Simulation summary

- HfAu₂Zn (space group P4/mmm): HSE06 (remark: doubtful: it includes the strain energy of another functional's geometry) E_f -0.37 eV per atom